Calculated properties

| Compound | System | Method | Remark | Result |
|---|---|---|---|---|
| SiHCl3(ads) on TiSi2(111) (C54 phase, Si termination) with a precoverage of 8.8 Si/nm² | A = 1.36 nm² | RPBE//rev-vdW-DF2 | the same calculation in rev-vdW-DF2 missed its lab check on clean surfaces; a pose with a barely broken bond is lower; an adsorbed state may be short-lived | change in adsorption energy from the clean surface (positive if weaker) 0.03 eV |
| missing Si atom close to the HfO2/Si(001) heterointerface | 0.3 Å into the Si from interface 1, the upper (001) face of Si against HfO2, at a site bonded to 2 O + 2 Si, Fermi level at the VBM of Si, against Si | r²SCAN | one site in one model; includes a wider rearrangement of the stack; not checked against measurements | formation energy (charge 0) 2.75 eV |